Simulation summary

* Mg5ZnO6 (space group Cmmm), at 5 GPa: r²SCAN effective mass of electrons 0.36 m_e
* triclinic Li₂H₆SeSO₁₀ (space group No. 1), +1.6% (010) biaxial strain: PBEsol effective mass of electrons 0.90 m_e
* cubic K₂SiF₆ (space group No. 225): MS2 effective mass of electrons 0.56 m_e
* rhombohedral ordered Sn₀.₁₂₅Si₀.₈₇₅C (space group No. 160), +0.5% (0001) biaxial strain: GFN1-xTB (tight binding) effective mass of electrons 0.72 m_e